Calculations on Zr3Rh2PdAl3 [P-62m] with PET-OMat-S (machine-learned potential) yield a volume of 17.5 Å³/atom. With rev-vdW-DF2, we obtain for Sn3MgO4 [I4mm] a formation energy of -1.72 eV/atom. Calculations on Sn2PTeSe3 [C2] with vdW-DF-C09 (remark: doubtful: it includes the strain energy of another functional's geometry) yield a formation energy of -0.17 eV/atom. Calculations on silver thioarsenate (Ag3AsS4) [Pmn21] (under 1.5 GPa) with HSE06 hybrid DFT yield a calculated smallest direct gap of 1.760 eV. With SevenNet-0 (machine-learned potential), we obtain for AgGaBa2O4 [P4/mmm] (in the unit cell of Ba2ScAgO4) a shear modulus (Hill average) of 28.47 GPa, a Young's modulus (Hill average) of 74.29 GPa, an elastic constant C11 of 94.24 GPa, an elastic constant C12 of 41.68 GPa, an elastic constant C13 of 44.74 GPa and an elastic constant C33 of 126.5 GPa. Calculations on MnNa2F4 [Fmmm] with DFT (PBEsol) yield a formation energy of -2.40 eV/atom. With vdW-DF2, we obtain for CuRhLa2Ge4 [Amm2] a density of states within about 0.2 eV of the Fermi level of 0.406 states/eV per atom. Calculations on Zr2Hf3N4 [C2/m] (under 2.5 GPa) with r2SCAN meta-GGA yield a volume of 12.9 Å³/atom. With DFT (PBEsol), we obtain for AuPdIn2 [P3m1] a density of 11.25 g/cm³, a mean distance to the nearest neighbour of 2.750 Å, a lattice constant a of 3.208 Å, a lattice constant c of 8.830 Å and a mean distance from the Pd site to its 6 nearest neighbours of 2.734 Å. Calculations on Co5IrSc6 [Cmmm] (under uniaxial strain of +1.5% in the [001] direction) with HSE12s yield a net magnetic moment of 0.15 μB/atom. With PBEsol+DMFT, we obtain for Ti3MoCo2Si2Ge [Imm2] a largest lasting moment of a d shell in the paramagnet of 0.202 μB, a largest instantaneous moment of a d shell of 1.711 μB and a mass enhancement of the quasiparticles of 1.296. With r2SCAN meta-GGA, we obtain for magnesium phosphide (Mg3P2) [C2/m] ((001) plane strained biaxially by -2.4%) an energy relative to the unstrained cell of 10.26 meV/atom and a mean in-plane stress, positive in tension of -3.553 GPa.